Calculated properties

formula; space group; method; result
pyrochlore Cd2Ru2O7; -; r2SCAN meta-GGA; "m*_DOS (electrons) 3.0 m₀; CB effective density of states at room temperature 1.3e+20 cm^-3; energy separation to the next conduction band of the same spin 0.00 eV; hole effective mass 3.1 m₀; valence band DOS mass 3.5 m₀; NV (300 K) 1.6e+20 cm^-3"
Sc2GeSe4; No. 227; r2SCAN+rVV10; "m*_DOS (electrons) 1.2 m₀; CB effective density of states at room temperature 3.3e+19 cm^-3; gap to the next-higher conduction band 0.00 eV; hole effective mass 0.50 m₀; valence band DOS mass 3.3 m₀; NV (300 K) 1.5e+20 cm^-3"
Sc-Ir-Pd-Sn compound Sc3IrPd2Sn3; No. 189; r2SCAN meta-GGA; "color coordinate L* 78; redness (a*) -4; b* (CIELAB color) 10; C* value in CIELAB color space 11"
Pt-Cu-In compound Pt6Cu5In; No. 10; r2SCAN meta-GGA; ΔEf -0.25 eV per atom
zincblende BePo; -; HSE06 hybrid DFT; "theoretical Eg^dir 2.45 eV; theoretical electronic band gap Eg with SOC included 1.40 eV; theoretical minimum vertical band gap in the presence of SOC 1.63 eV"
Tl2FeP2O6; C2/m; r2SCAN+U shifted to the HSE06 gap; "refractive index n (λ → ∞) 2.04; ε_inf 4.16; refractive index at a wavelength of 589 nm 2.09; long-wavelength birefringence 0.023; 589 nm birefringence 0.020; νd 27"
Dy3NiGaS7 (dysprosium nickel gallium sulfide); No. 173; r2SCAN meta-GGA; "average Bader volume of Dy 15.5 Å³; average Bader volume of Ni 10.3 Å³; average Bader volume of Ga 11.4 Å³; average Bader volume of S 24.9 Å³"
Gd2UO6 (gadolinium uranium oxide); No. 71; r2SCAN meta-GGA; "electron effective mass along the a axis 1.4 m₀; electron m* (∥ b) 31 m₀"